Within r²SCAN, Mg3Ag4Ge [I4/mmm] is found to have a Vzz at the Ag nucleus of 1.62 ×10²¹ V/m², an EFG asymmetry parameter η at the Ag site of 0.54, a Vzz at the Ge nucleus of 6.15 ×10²¹ V/m², an EFG asymmetry parameter η at the Ge site of 0.00, a Ge quadrupolar coupling magnitude of 29.2 MHz and a highest NQR transition frequency for Ge of 4.86 MHz.
Within r²SCAN, CsNi(SCN)3 [P21/c] is found to have a Vzz at the Cs nucleus of -3.73 ×10²¹ V/m², an EFG asymmetry parameter η at the Cs site of 0.58, a Cs quadrupolar coupling magnitude of 0.310 MHz and a highest NQR transition frequency for Cs of 0.064 MHz.